| Crystal | System | Theory | Remark | IIR per cell (E ⊥ surface) [km/mol] |
|---|---|---|---|---|
| bare silicon (001) surface with a 2×1 reconstruction | band of the bend of GeH bonded to three Si (2 modes per cell) at the reacting site after the step H2O(g) → OH* + H* (at neighbouring atoms of two dimers in one row (bare Ge and bare Ge)), 2.4 nm² cell | GGA-PBEsol | not checked against measurements; the product may have lower forms | 0.0 |
| α-cristobalite SiO2(101) slab bearing 4.9 single silanols (≡Si-OH) per square nanometer of surface | band of the Mo-O stretch of O bonded to Mo and Si (mixed with the Si-O stretch of O bonded to Mo and Si; one mode per cell) at the reacting site before the step O-MoCl4* + SiH4 → O-MoHCl3* + SiH3Cl (earlier: MoCl5 binds at O-H and loses Cl as HCl), 1.6 nm² cell | r2SCAN+rVV10 | not checked against measurements | 350 |
| pristine amorphous InGaZnO4 | band of the umbrella of CH3 bonded to Ga (mixed with the umbrella of CH3 bonded to two Zn; one mode per cell) at the reacting site after the step AlMe2* → AlMe* + Me* (earlier: AlMe3 monomer dissociates at its bond to Me), 1.2 nm² cell | rev-vdW-DF2 | not checked against measurements; one small patch, and a learned potential made the glass; the product may have lower forms | 2.9 |
| bare β-Si3N4(0001) | band of the C-C stretch of CH3 bonded to C (mixed with the N-C stretch of CH2 bonded to C and N; the 3rd highest in wavenumber of 3 such; one mode per cell) at the reacting site after the step Hf(NEtMe)4 → Hf(NEtMe)3* + NEtMe*, 1.5 nm² cell | r2SCAN+rVV10 | not checked against measurements; the product may have lower forms | 11 |